DFT results

clean (100) surface of TiN, reaction Ru(chd)(CO)3 → Ru(chd)(CO)2* + CO* (Ru(chd)(CO)3 = tricarbonyl(1,3-cyclohexadiene)ruthenium) at a full inhibitor layer of aniline (bound by aniline → C6H6N* + ½ H2; 4.5 per nm²), supercell area of 1.78 nm² by rev-vdW-DF2//r2SCAN+rVV10 (remark: not checked against measurements; from a constrained structure, not a true saddle) → transition-state energy (relative to the separated reactants) 4.41 eV, activation barrier (from the adsorbed state) 4.83 eV, shift of the transition-state energy by the inhibitor (inhibited less uninhibited surface, each at its best site) 4.87 eV
amorphous HfO2 with 6.7 OH per nm², reaction O-H* + HfCl4 → O-HfCl3* + HCl at a full inhibitor layer of methanethiol (bound by MeSH + OH* → CH3S* + H2O; 3.3 per nm²), 1.19 nm² cell by r2SCAN+rVV10 (remark: not checked against measurements; one patch of a glass that a learned potential made) → transition-state energy (relative to the separated reactants) -1.07 eV, activation barrier (from the adsorbed state) 0.48 eV, shift of the transition-state energy by the inhibitor (inhibited less uninhibited surface, each at its best site) 0.57 eV, reaction energy (from the separated reactants to the adsorbed products) -1.52 eV, reaction energy (from the separated reactants to the separated products) -1.06 eV
bare W(110) slab, reaction C11H26NSi* + H2O → C11H27NOSi + H* at a full inhibitor layer of (dimethylamino)dimethyl(octyl)silane (bound by SiMe2(nOct)(NMe2) → SiC11H26N* + CH3*; 1.3 per nm²), supercell area of 1.48 nm² by optB88-vdW//r2SCAN+rVV10 (remark: r2SCAN+rVV10 missed its lab check on layers' densities and losses; crowded by its periodic images; the reference surface relaxed to a lower form) → transition-state energy (relative to the separated reactants) 1.15 eV
bare Ru(0001) slab, reaction [C2H3O2]* + HfCp2Me2 → Me* + [C2H3O2]Hf(C5H5)2Me* (HfCp2Me2 = bis(cyclopentadienyl)dimethylhafnium) at a full inhibitor layer of acetic acid (bound by AcOH → C2H3O2* + ½ H2; 7.6 per nm²), less one molecule per cell,, supercell area of 1.57 nm² by r2SCAN+rVV10 (remark: not checked against measurements; an unconfirmed saddle) → transition-state energy (relative to the separated reactants) 1.52 eV, activation barrier (from the adsorbed state) 2.02 eV